## GaIn3Te2Se2 in P3m1, neutral In on the Te site (In_{Te}) (next to 3 In), supercell of 32 atoms
PBE+D3(BJ) results
mean radial shift ⟨Δr⟩ of the defect's first neighbours (negative if inward): -0.305 angstrom
displacement d_max of the most displaced host atom: 0.324 angstrom

## Ti3NbSi4 in Pmmm, neutral Ti on the Nb site (Ti_{Nb}), (001) biaxial strain ε = +1% (indexed on the ordered crystal's axes), 32 atoms per cell
DFT (PBEsol) results
mean radial shift ⟨Δr⟩ of the defect's first neighbours (negative if inward): -0.025 angstrom
displacement d_max of the most displaced host atom: 0.050 angstrom

## Bi2Sb4Te9 in P-3m1
r²SCAN+D3(BJ) results
lattice parameter a: 4.315 angstrom
lattice constant c: 31.11 angstrom

## zirconium(IV) oxide (ZrO2), (101) surface slab, approximately 15 Å thick
HSE06@PBE results
EA: 2.3 eV

## FePt, (110) film, about 8 Å thick
DFT (PBE) results
net spin moment: 1.7 μB per atom

## NiPtGeSi in Pmn2_1, (100) surface, thickness t = 3.5 Å
DFT (PBEsol) results
average nearest-neighbor distance: 2.364 angstrom
film thickness measured between the outermost atomic centers: 2.924 angstrom
minimum interatomic distance: 2.324 angstrom

## B11 AgTi, (100) surface, thickness t = 8.7 Å
EAM (force field) results
surface energy per unit area: 1.3 J/m²

## Ag5Pb2O6 in P-31m, neutral Pb-on-Ag antisite (6-fold site), 26-atom cell
DFT (PBE) results
mean radial shift ⟨Δr⟩ of the defect's first neighbours (negative if inward): 0.304 angstrom
displacement d_max of the most displaced host atom: 0.358 angstrom

## Pb2STe in R-3m, (11-20) surface, thickness t = 6.7 Å
HSEsol results
theoretical bandgap energy: 0.2 eV

## potassium aluminium molybdate (KAlMo2O8) in P-3m1, neutral Mo self-interstitial (Mo_{i}), supercell of 36 atoms
AM05 results
net spin magnetization integrated over the cell: 2 Bohr magnetons
largest single-site spin moment (m_max): 0.998 Bohr magnetons

## NbTaHfC3 in P3m1, Sc dopant on a Ta site (Sc_{Ta}), substituted fraction x = 1/4
r2SCAN meta-GGA results
lattice parameter a: 3.206 angstrom
lattice constant c: 7.852 angstrom
average distance from the dopant site to its 6 nearest neighbors: 2.285 angstrom
lattice volume change on a per-atom basis: 0.660 %

## zirconium disulphide (ZrS2) in P2_1/c, (010) surface, thickness t = 12.7 Å
PBE0@PBE results
EA: 2.6 eV